LiMnO2 (Pmmn); derived from harmonic phonons (r²SCAN+U, with PBEsol+U's Born charges); CV/V (r2SCAN+U, harmonic, T = 298 K): 3.44 MJ/(m³·K)
LiVPO4 (P4122); derived from harmonic phonons (r²SCAN+U, with PBEsol+U's Born charges); CV/V (r2SCAN+U, harmonic, T = 298 K): 2.94 MJ/(m³·K)
MgCr2O4 (Cmcm); derived from harmonic phonons (r²SCAN+U, with PBEsol+U's Born charges); CV/V (r2SCAN+U, harmonic, T = 298 K): 3.21 MJ/(m³·K)
Li2CoO2F (P-3m1); r²SCAN+U; CV/V (r2SCAN+U, harmonic, T = 298 K): 3.80 MJ/(m³·K)
Sr2Fe2F10·H2O (Cmce); derived from harmonic phonons (r²SCAN+U, with PBEsol+U's Born charges); CV/V (r2SCAN+U, harmonic, T = 298 K): 2.62 MJ/(m³·K)
TiNb3O6 (R-3); r²SCAN+U; CV/V (r2SCAN+U, harmonic, T = 298 K): 2.40 MJ/(m³·K)
A-site-ordered perovskite CaCu3O12Ti4; derived from harmonic phonons (r²SCAN+U, with PBEsol's Born charges); CV/V (r2SCAN+U, harmonic, T = 298 K): 3.15 MJ/(m³·K)
Li4MoO5 (P-1); r²SCAN+U; CV/V (r2SCAN+U, harmonic, T = 298 K): 3.49 MJ/(m³·K)
CrF6Mg (R-3); derived from harmonic phonons (r²SCAN+U, with PBE+U's Born charges); CV/V (r2SCAN+U, harmonic, T = 298 K): 2.75 MJ/(m³·K)
BeF6Ni (R-3); r²SCAN+U; CV/V (r2SCAN+U, harmonic, T = 298 K): 3.46 MJ/(m³·K)
MnNi3O4 (Cmmm); derived from harmonic phonons (r²SCAN+U, with PBEsol+U's Born charges); CV/V (r2SCAN+U, harmonic, T = 298 K): 3.55 MJ/(m³·K)
CoF4Li (P21/c); derived from harmonic phonons (r²SCAN+U, with PBEsol+U's Born charges); CV/V (r2SCAN+U, harmonic, T = 298 K): 3.20 MJ/(m³·K)